Computed values

Crystal & Theory & Remark & ΔE_f [eV/atom] \\
\hline
Cu3Au-type Ni3Pt & DFT (PBE) & doubtful: it includes the strain energy of another functional's geometry & 0.0 \\